Simulation summary

DFT (r2SCAN) run on GdFe2Si2 (I4/mmm) finished: log moment slope with log volume = 0.29, hydrostatic bulk modulus = 125 GPa
DFT (r2SCAN) run on Gd2Al (Pnma) finished: log moment slope with log volume = 0.01, hydrostatic bulk modulus = 51.4 GPa
r2SCAN+rVV10 run on ThBi (Pm-3m) finished: log moment slope with log volume = 3.13, hydrostatic bulk modulus = 75.3 GPa
DFT (r2SCAN) run on WCrCoIr (Pmmm) finished: log moment slope with log volume = 5.80, hydrostatic bulk modulus = 217 GPa
DFT (r2SCAN) run on V2Ir3Zn (P4/mmm) finished: log moment slope with log volume = 2.91, hydrostatic bulk modulus = 252 GPa
DFT (r2SCAN) run on Sc6NiAl2 (P-62m) finished: log moment slope with log volume = -0.06, hydrostatic bulk modulus = 74.4 GPa
DFT (r2SCAN) run on Cr3C (Cmcm) finished: log moment slope with log volume = 3.92, hydrostatic bulk modulus = 142 GPa
DFT (r2SCAN) run on Ni12PtGa3 (P4/mmm) finished: log moment slope with log volume = 1.44, hydrostatic bulk modulus = 206 GPa
DFT (r2SCAN) run on Sc3Co (Pnma) finished: log moment slope with log volume = 6.05, hydrostatic bulk modulus = 64.9 GPa
DFT (r2SCAN) run on full-Heusler Ni2MnSb finished: log moment slope with log volume = 0.50, hydrostatic bulk modulus = 149 GPa
DFT (r2SCAN) run on Sr4Zn3Al (Pmm2) finished: log moment slope with log volume = -1.43, hydrostatic bulk modulus = 27.4 GPa
DFT (r2SCAN) run on Ti2VGa3 (Immm) finished: log moment slope with log volume = 6.51, hydrostatic bulk modulus = 119 GPa
r2SCAN+U run on NiBO3 (R-3c) finished: log moment slope with log volume = 1.88, hydrostatic bulk modulus = 152 GPa
DFT (r2SCAN) run on TiMo4Cr (C2/m) finished: log moment slope with log volume = 21.2, hydrostatic bulk modulus = 203 GPa
DFT (r2SCAN) run on MnCoAl2 (P4/mmm) finished: log moment slope with log volume = 2.34, hydrostatic bulk modulus = 119 GPa
DFT (r2SCAN) run on Co4CuGa11 (P2/m) finished: log moment slope with log volume = 5.05, hydrostatic bulk modulus = 111 GPa
DFT (r2SCAN) run on Co3Ga2Ge (Cmmm) finished: log moment slope with log volume = 1.36, hydrostatic bulk modulus = 186 GPa
DFT (r2SCAN) run on Ru4RhGa5 (P4/mmm) finished: log moment slope with log volume = 14.6, hydrostatic bulk modulus = 222 GPa
DFT (r2SCAN) run on CrRuAs (Pnma) finished: log moment slope with log volume = 0.90, hydrostatic bulk modulus = 154 GPa
DFT (r2SCAN) run on Ti4CBi2 (I4/mmm) finished: log moment slope with log volume = 4.20, hydrostatic bulk modulus = 83.2 GPa
DFT (r2SCAN) run on CaRu2Zn2B (P4/mmm) finished: log moment slope with log volume = 9.63, hydrostatic bulk modulus = 118 GPa
DFT (r2SCAN) run on La2CoNi (Amm2) finished: log moment slope with log volume = 1.08, hydrostatic bulk modulus = 38.9 GPa
DFT (r2SCAN) run on La4Cu3Si (Pmm2) finished: log moment slope with log volume = 2.14, hydrostatic bulk modulus = 48.4 GPa
DFT (r2SCAN) run on Ni6In2C (P4/mmm) finished: log moment slope with log volume = 4.03, hydrostatic bulk modulus = 176 GPa
DFT (r2SCAN) run on YScFe4 (F-43m) finished: log moment slope with log volume = 0.87, hydrostatic bulk modulus = 103 GPa
r2SCAN+U run on FeCr3(PO4)6 (P1) finished: log moment slope with log volume = 0.35, hydrostatic bulk modulus = 59.3 GPa
DFT (r2SCAN) run on TiNbIn2 (P4/mmm) finished: log moment slope with log volume = 12.1, hydrostatic bulk modulus = 110 GPa
DFT (r2SCAN) run on SrNi2Ir (R-3m) finished: log moment slope with log volume = 2.53, hydrostatic bulk modulus = 86.8 GPa
DFT (r2SCAN) run on Au2MnAl (P4/mmm) finished: log moment slope with log volume = 0.40, hydrostatic bulk modulus = 133 GPa
DFT (r2SCAN) run on BaRu6O12 (P4/n) finished: log moment slope with log volume = 1.01, hydrostatic bulk modulus = 148 GPa
DFT (r2SCAN) run on Zr4Co2AsP (Pm) finished: log moment slope with log volume = 5.11, hydrostatic bulk modulus = 142 GPa
DFT (r2SCAN) run on CrCoIr6 (P-6m2) finished: log moment slope with log volume = 2.08, hydrostatic bulk modulus = 311 GPa